Computed values

Crystal, Symmetry, Functional, Result
PdNiGeSi, "Pmn21, no. 31", SevenNet-l3i5 (machine-learned potential), G_Hill 33.54 GPa; modulus of elasticity (Hill average) 93.39 GPa
Sn2Si2GeC3, "Fmm2, no. 42", MACE-MPA-0 (machine-learned potential), G_Hill 47.02 GPa; modulus of elasticity (Hill average) 126.7 GPa; ω_max(Γ) of the simulation cell 601.4 cm⁻¹; enthalpy of mixing ΔH_mix from the P-4m2 end members SnSiGe2 and SnSiC2 150.1 meV per atom